Calculated properties

With ωB97M-V/SMD//B3LYP-D4 with no outer waters, we obtain for the conversion of [B(H3SiO4)(OH)2] to [B(H3SiO4)2(OH)] in water with uptake of H4SiO4 and release of H2O (ligand, in any protonation state: silicate) (remark: not checked against measurements, and ωB97M-V/SMD's mean absolute error on binding constants is 9.3 log units) a log10 of the equilibrium constant at 25 °C of -2.5 and a standard Gibbs energy of reaction at 25 °C of 14.0 kJ/mol. With PBE0-D3(BJ)/SMD//B3LYP-D4 with 12 explicit outer waters, we obtain for the reaction [TiO(C6H4O2)(OH)2]²⁻ + C6H6O2 ⇌ [Ti(C6H4O2)2(OH)2]²⁻ + H2O in aqueous solution (ligand, in any protonation state: catecholate) (remark: not checked against measurements, and ωB97M-V/SMD's mean absolute error on binding constants is 2.5 log units) a log10 of the equilibrium constant at 25 °C of 10.6. With ωB97M-V/SMD//B3LYP-D4 with 12 explicit outer waters, we obtain for the aqueous ligand-exchange step [TaO(OH)4(H2O)]⁻ + C3H6O3 = [Ta(C3H4O3)(OH)4]⁻ + 2 H2O (ligand, in any protonation state: L-lactate) (remark: not checked against measurements, and ωB97M-V/SMD's mean absolute error on binding constants is 2.5 log units) a log10 of the equilibrium constant at 25 °C of 9.9 and a standard Gibbs energy of reaction at 25 °C of -56.6 kJ/mol. With r²SCAN-D4/SMD//B3LYP-D4 with 12 explicit outer waters, we obtain for the conversion of [Ge(OH)4] to [Ge(C6H4NO2)(OH)3(H2O)] by uptake of one C6H5NO2 molecule in water (ligand, in any protonation state: picolinate) (remark: not checked against measurements, and ωB97M-V/SMD's mean absolute error on binding constants is 2.5 log units) a log10 of the equilibrium constant at 25 °C of 3.6. Calculations on the ligand exchange [Hf(OH)4(H2O)2] + C5H2F6O2 → [Hf(C5HF6O2)(OH)3(H2O)] + 2 H2O in water (ligand, in any protonation state: hexafluoroacetylacetonate) with ωB97M-V/C-PCM//B3LYP-D4 with no outer waters (remark: not checked against measurements, and ωB97M-V/SMD's mean absolute error on binding constants is 9.3 log units) yield a log10 of the equilibrium constant at 25 °C of 10.4. With r²SCAN-D4/SMD//B3LYP-D4 with no outer waters, we obtain for the aqueous ligand-exchange step [TaO(OH)4(H2O)]⁻ + C6H6O3 = [TaO(C6H5O3)(OH)3]⁻ + 2 H2O (ligand, in any protonation state: maltolate) (remark: not checked against measurements, and ωB97M-V/SMD's mean absolute error on binding constants is 9.3 log units) a log10 of the equilibrium constant at 25 °C of 8.3.